Computed values

When GeSi7 (P-43m) (-2.25% biaxial strain in the (001) plane, other dimensions held) is calculated with HSE06@PBE, the computed band gap E_g is 0.78 eV.
We ran hybrid DFT (HSE06) on trigonal HfZrSe4 (P-3m1) (+1% biaxial strain in the (0001) plane) and found that its computed band gap E_g is 0.80 eV.